cubic ordered BaMg0.5Zn0.5 (Fm-3m) was studied in DFT-r2SCAN, where its states at the Fermi level per eV per atom of its element (Ba 5d) equals 0.95 and its states at the Fermi level per eV per atom of its element (Zn 3d) equals 0.004.